Calculated properties

compound	symmetry	theory	ΔE_f [eV atom⁻¹]
NaBiO2	C2/c	r²SCAN+rVV10	-1.53